Calculations on SrPtAu11 (C2/m) with r²SCAN yield a shortest Au–Au bond length of 2.73 Å, a nearest-neighbour Pt–Au distance of 2.78 Å and a nearest-neighbour Sr–Au distance of 3.26 Å.
Calculations on RbMnPuO₆ (P312, trigonal) with r²SCAN yield a nearest-neighbour Mn–O distance of 1.90 Å, a nearest-neighbour Pu–O distance of 2.00 Å and a nearest-neighbour Rb–O distance of 2.87 Å.
With r²SCAN, we obtain for Hf₄AuZnN₂ (P-6m2, hexagonal) a nearest-neighbour Hf–N distance of 2.24 Å, a nearest-neighbour Hf–Zn distance of 2.89 Å and a nearest-neighbour Hf–Au distance of 2.92 Å.
With r²SCAN, we obtain for Cu6AuAl (P-6m2) a shortest Cu–Cu bond length of 2.51 Å, a nearest-neighbour Cu–Al distance of 2.61 Å and a nearest-neighbour Cu–Au distance of 2.62 Å.
With r²SCAN, we obtain for PdAgAuBi (F-43m) a nearest-neighbour Ag–Au distance of 2.93 Å and a nearest-neighbour Pd–Bi distance of 2.93 Å.
With r2SCAN+U+rVV10, we obtain for Tl₂SnVBr₆ (P2₁/c, monoclinic) a nearest-neighbour V–Br distance of 2.65 Å, a nearest-neighbour Sn–Br distance of 2.94 Å and a nearest-neighbour Tl–Br distance of 3.27 Å.
With r²SCAN, we obtain for HfMnAl (Amm2, orthorhombic) a shortest Mn–Mn bond length of 2.46 Å, a shortest Al–Al bond length of 2.53 Å, a nearest-neighbour Mn–Al distance of 2.55 Å, a nearest-neighbour Hf–Al distance of 3.00 Å and a nearest-neighbour Hf–Mn distance of 3.00 Å.
Calculations on C₁₂H₁₂N₂O₈U (P-1, triclinic) with r2SCAN+rVV10 yield a nearest-neighbour H–O distance of 0.97 Å, a nearest-neighbour H–C distance of 1.08 Å, a nearest-neighbour C–O distance of 1.27 Å, a nearest-neighbour N–C distance of 1.33 Å, a shortest C–C bond length of 1.38 Å and a nearest-neighbour U–O distance of 1.79 Å.
Calculations on TmMoO4 (C2/c) with r2SCAN+U yield a nearest-neighbour Mo–O distance of 1.85 Å and a nearest-neighbour Tm–O distance of 2.25 Å.
Calculations on BaPd2BiSb (P21/m) with r2SCAN+rVV10 yield a nearest-neighbour Pd–Sb distance of 2.67 Å, a nearest-neighbour Pd–Bi distance of 2.82 Å and a nearest-neighbour Ba–Pd distance of 3.39 Å.
With r²SCAN, we obtain for Ba₄OF₆ (P6₃mc, hexagonal) a nearest-neighbour Ba–O distance of 2.40 Å and a nearest-neighbour Ba–F distance of 2.65 Å.
Calculations on Zr₂Cu₂Ag (P4/mbm, tetragonal) with r²SCAN yield a shortest Cu–Cu bond length of 2.51 Å, a nearest-neighbour Zr–Cu distance of 2.68 Å and a nearest-neighbour Cu–Ag distance of 2.78 Å.
Calculations on Na5InSe4 (P21/m) with r2SCAN+rVV10 yield a nearest-neighbour In–Se distance of 2.60 Å and a nearest-neighbour Na–Se distance of 2.79 Å.
Calculations on NbIBrCl2 (Immm) with r2SCAN+rVV10 yield a nearest-neighbour Nb–Cl distance of 2.32 Å, a nearest-neighbour Nb–Br distance of 2.71 Å and a nearest-neighbour Nb–I distance of 2.75 Å.
Calculations on NaTl₃Mn₂Cl₈ (P-3m1, trigonal) with r2SCAN+U+rVV10 yield a nearest-neighbour Mn–Cl distance of 2.31 Å, a nearest-neighbour Na–Cl distance of 2.67 Å and a nearest-neighbour Tl–Cl distance of 2.94 Å.
With r²SCAN, we obtain for PaRuIn (C2/m, monoclinic) a nearest-neighbour Pa–Ru distance of 2.29 Å and a nearest-neighbour Ru–In distance of 2.75 Å.
Calculations on MgGa2Br2Cl6 (P-3) with r2SCAN+rVV10 yield a nearest-neighbour Ga–Cl distance of 2.23 Å, a nearest-neighbour Ga–Br distance of 2.25 Å and a nearest-neighbour Mg–Cl distance of 2.51 Å.
With r2SCAN+U, we obtain for Sr₂CaPuO₆ (P2₁/c, monoclinic) a nearest-neighbour Pu–O distance of 2.05 Å, a nearest-neighbour Ca–O distance of 2.32 Å and a nearest-neighbour Sr–O distance of 2.49 Å.
Calculations on C₁₃H₁₁BrF₃NO₄ (P-1, triclinic) with r2SCAN+rVV10 yield a nearest-neighbour H–O distance of 1.00 Å, a nearest-neighbour C–H distance of 1.08 Å, a nearest-neighbour C–O distance of 1.21 Å, a nearest-neighbour C–N distance of 1.28 Å, a nearest-neighbour C–F distance of 1.34 Å and a shortest C–C bond length of 1.38 Å.
Calculations on Rh₄Sb₃Te₅ (R3, rhombohedral) with r²SCAN yield a nearest-neighbour Rh–Sb distance of 2.65 Å and a nearest-neighbour Rh–Te distance of 2.66 Å.
Calculations on K3Sc2PaSe6 (C2/m) with r2SCAN+rVV10 yield a nearest-neighbour Sc–Se distance of 2.77 Å, a nearest-neighbour Pa–Se distance of 2.87 Å and a nearest-neighbour K–Se distance of 3.19 Å.
Calculations on Ba₈Rh₂Pd (C2/m, monoclinic) with r²SCAN yield a nearest-neighbour Ba–Rh distance of 2.74 Å and a nearest-neighbour Ba–Pd distance of 3.15 Å.
With r²SCAN, we obtain for BiMg₂O₄ (C2/m, monoclinic) a nearest-neighbour Mg–O distance of 1.99 Å and a nearest-neighbour Bi–O distance of 2.21 Å.
Calculations on Li2TlGaO4 (I-42m) with r²SCAN yield a nearest-neighbour Ga–O distance of 1.85 Å, a nearest-neighbour Li–O distance of 1.97 Å and a nearest-neighbour Tl–O distance of 2.16 Å.